First-principles data

Crystal & Symmetry & System & Method & Remark & Result \\
\hline
4H-SiC & - & indium-on-silicon substitution ($\mathrm{In_{Si}}$), Si(h) site, total magnetization 1 μ_B (q = 0) and 0 μ_B (q = -1) & DD-r2SCAN & - & mass-weighted displacement ΔQ between the charge states (0/-1) 0.74 amu^½ Å; largest displacement of an atom between the charge states (0/-1) 0.06 Å \\
monoclinic HfO2 & P21/c & Re on Hf's site, net spin 1 μB at charge +2 and 2 μB at charge +1 & HISS & - & mass-weighted displacement ΔQ between the charge states (+2/+1) 2.07 amu^½ Å; largest displacement of an atom between the charge states (+2/+1) 0.10 Å \\
α-quartz SiO$_{2}$ & P3$_{2}$21, #154 & gallium-on-silicon substitution adjacent to an interstitial hydrogen atom ($\mathrm{Ga_{Si}}$–$\mathrm{H_{i}}$), net spin moment: 1 μB for charge +1, 0 μB for charge 0 & DD-r2SCAN & - & mass-weighted displacement ΔQ between the charge states (+1/0) 2.45 amu^½ Å; largest displacement of an atom between the charge states (+1/0) 0.21 Å \\
InGaZnO$_{4}$ & P2/m, #10 & zinc vacancy ($\mathrm{V_{Zn}}$), cation-ordered structure, total magnetic moment 1 μB for q = -1 and 0 μB for q = -2 & hybrid DFT (HSE06) & one charge is never the lowest (negative U) & mass-weighted displacement ΔQ between the charge states (-1/-2) 2.58 amu^½ Å; largest displacement of an atom between the charge states (-1/-2) 0.12 Å \\
c-Si & - & sulfur-vacancy complex ($\mathrm{S_{Si}}$–$\mathrm{V_{Si}}$), net spin moment: 0 μB for charge 0, 1 μB for charge -1 & DFT (r2SCAN) & the spin is unsure; one charge would lose its carrier to a band & mass-weighted displacement ΔQ between the charge states (0/-1) 3.47 amu^½ Å; largest displacement of an atom between the charge states (0/-1) 0.35 Å \\
wurtzite AlN & P6$_{3}$mc, #186 & zinc-on-aluminum substitution ($\mathrm{Zn_{Al}}$), net spin moment: 2 μB for charge +1, 1 μB for charge 0 & DFT (r2SCAN) & one charge would lose its carrier to a band & mass-weighted displacement ΔQ between the charge states (+1/0) 0.85 amu^½ Å; largest displacement of an atom between the charge states (+1/0) 0.07 Å \\
HfZrO$_{4}$ & Pc, #7 & magnesium-on-hafnium substitution ($\mathrm{Mg_{Hf}}$), net spin moment: 1 μB for charge +1, 0 μB for charge 0, metastable defect configuration for charge 0 & HISS & the same atoms are lower as another defect & mass-weighted displacement ΔQ between the charge states (+1/0) 2.94 amu^½ Å; largest displacement of an atom between the charge states (+1/0) 0.21 Å \\
C & Fd-3m, #227 & fluorine on a lattice site ($\mathrm{F_{C}}$), net spin moment: 1 μB for charge +2, 0 μB for charge +1 & hybrid DFT (HSE06) & may be a broken-symmetry spin state & mass-weighted displacement ΔQ between the charge states (+2/+1) 2.11 amu^½ Å; largest displacement of an atom between the charge states (+2/+1) 0.46 Å \\
interstitial H near the interface in model 2 of a-SiO$_{2}$ on a-InGaZnO$_{4}$ & - & host a-SiO$_{2}$, depth from interface 2: 0.4 Å, bonded neighbors: 1 O at q = +1, 1 Zn at q = -1 & hybrid DFT (HSE06) & one site in one model; one charge is only metastable; its depth differs with its charge; this method missed its lab check; includes rebonding & mass-weighted displacement ΔQ between the charge states (+1/-1) 14.1 amu^½ Å \\
α-Al2O3 & R-3c & Ga on Al's site, net spin 1 μB at charge -1 and 0 μB at charge -2 & DFT (r2SCAN) & one charge is never the lowest (negative U) & mass-weighted displacement ΔQ between the charge states (-1/-2) 2.72 amu^½ Å; largest displacement of an atom between the charge states (-1/-2) 0.26 Å \\
an N vacancy near the interface of Si3N4 on Si(111) & - & 3.6 Å into the amorphous Si3N4 from interface 2, at a site bonded to 3 Si & hybrid DFT (HSE06) & one site in one model; one charge is only metastable; the glass itself may hold the carrier; includes a wider rearrangement of the stack; its rebonding leaves an atom further out short of a bond; not converged with the cell's size; this method missed its lab check; includes rebonding & mass-weighted displacement ΔQ between the charge states (+1/-1) 13.0 amu^½ Å \\
zinc-blende SiGe & F-43m, #216 & iron-on-silicon substitution ($\mathrm{Fe_{Si}}$), atomically ordered alloy, net magnetization 4 μB/cell (q = 0), 5 μB/cell (q = -1) & DD-r2SCAN & the spin is unsure & mass-weighted displacement ΔQ between the charge states (0/-1) 1.08 amu^½ Å; largest displacement of an atom between the charge states (0/-1) 0.05 Å \\
β-Si3N4 & P63/m & Cd on Si's site, net spin 1 μB at charge -1 and 0 μB at charge -2 & hybrid DFT (HSE06) & - & mass-weighted displacement ΔQ between the charge states (-1/-2) 1.36 amu^½ Å; largest displacement of an atom between the charge states (-1/-2) 0.09 Å \\
beta-Ga$_{2}$O$_{3}$ & - & carbon-on-oxygen substitution ($\mathrm{C_{O}}$), O site, CN = 3 (Ga), d$_{avg}$ = 1.87 Å, M = 1 μB (q = +5), 0 μB (q = +4) & hybrid DFT (HSE06) & it has rearranged away from the named sites; the same atoms are lower as another defect; an unsure charge correction & mass-weighted displacement ΔQ between the charge states (+5/+4) 10.29 amu^½ Å; largest displacement of an atom between the charge states (+5/+4) 1.09 Å \\
oxygen vacancy near the Al$_{2}$O$_{3}$/Si(001) interface & - & interface 1: Al$_{2}$O$_{3}$/top Si(001) face, depth into amorphous Al$_{2}$O$_{3}$: 6.7 Å, site coordination: 3 Al & hybrid DFT (HSE06) & one site in one model; includes a wider rearrangement of the stack; not converged with the cell's size; a lower structure may be missing; this method missed its lab check; includes rebonding & mass-weighted displacement ΔQ between the charge states (+2/0) 12.9 amu^½ Å \\
vacant O site near the amorphous HfO$_{2}$/monolayer WSe$_{2}$ interface & - & d = 5.0 Å from interface 2 into a-HfO$_{2}$, local coordination 3 × Hf & HSE06+D3(BJ) & one site in one model; one charge is only metastable; the defect moves or rebonds away from this site; a lower structure may be missing; this method missed its lab check; includes rebonding & mass-weighted displacement ΔQ between the charge states (+2/0) 12.6 amu^½ Å \\
diamond-cubic Ge & - & oxygen on a lattice site ($\mathrm{O_{Ge}}$), net spin moment: 1 μB for charge -1, 0 μB for charge -2 & HISS & it has rearranged away from the named sites & mass-weighted displacement ΔQ between the charge states (-1/-2) 2.60 amu^½ Å; largest displacement of an atom between the charge states (-1/-2) 0.14 Å \\
monoclinic ZrO$_{2}$ & - & silicon-on-zirconium substitution ($\mathrm{Si_{Zr}}$), net spin moment: 1 μB for charge +1, 0 μB for charge 0, metastable defect configuration for charge +1 & hybrid DFT (HSE06) & - & mass-weighted displacement ΔQ between the charge states (+1/0) 2.58 amu^½ Å; largest displacement of an atom between the charge states (+1/0) 0.20 Å \\
N vacancy near the interface of Si$_{3}$N$_{4}$ on the polar faces of Al$_{0.25}$Ga$_{0.75}$N & - & Al$_{0.25}$Ga$_{0.75}$N side of interface 2, the N-face (000-1) of Al$_{0.25}$Ga$_{0.75}$N facing Si$_{3}$N$_{4}$, 3.3 Å in, 1 Al and 3 Ga neighbours & hybrid DFT (HSE06) & one site in one model; this method missed its lab check; includes rebonding & mass-weighted displacement ΔQ between the charge states (+1/-1) 8.6 amu^½ Å \\
an O vacancy near the interface of amorphous Al2O3 on amorphous InGa3Zn2O8 & - & 4.0 Å into the amorphous InGa3Zn2O8 from interface 1, at a site bonded to 2 Ga + 1 In & hybrid DFT (HSE06) & one site in one model; the glass itself may hold the carrier; a nearby site is lower; a lower state of another sort isn't counted; not converged with the cell's size; a lower structure may be missing; this method missed its lab check; includes rebonding & mass-weighted displacement ΔQ between the charge states (+2/0) 14.8 amu^½ Å \\
wurtzite GaN & - & silicon-on-nitrogen substitution ($\mathrm{Si_{N}}$), net spin moment: 1 μB for charge 0, 0 μB for charge -1 & hybrid DFT (HSE06) & - & mass-weighted displacement ΔQ between the charge states (0/-1) 1.50 amu^½ Å; largest displacement of an atom between the charge states (0/-1) 0.08 Å \\
near-interface Hf interstitial in the m-HfO$_{2}$(001)/a-SiO$_{2}$ stack & - & within amorphous SiO$_{2}$, 1.1 Å off interface 2, attached to 5 O in charge state q = +4, to 6 O in charge state q = -2 & hybrid DFT (HSE06) & one site in one model; includes a wider rearrangement of the stack; the defect moves or rebonds away from this site; this method missed its lab check; includes rebonding & mass-weighted displacement ΔQ between the charge states (+2/0) 10.7 amu^½ Å \\
zinc-blende GaP & F-43m, #216 & gold-on-gallium substitution ($\mathrm{Au_{Ga}}$), net spin moment: 1 μB for charge -1, 0 μB for charge -2 & DFT (r2SCAN) & - & mass-weighted displacement ΔQ between the charge states (-1/-2) 1.89 amu^½ Å; largest displacement of an atom between the charge states (-1/-2) 0.07 Å \\